{"compound": "PbNiMo2O8", "space_group": "#164", "method": "r²SCAN+U", "net magnetization [T]": 0.12}
{"compound": "Ag5Bi2F12", "space_group": "#12", "method": "r2SCAN", "net magnetization [T]": 0.043}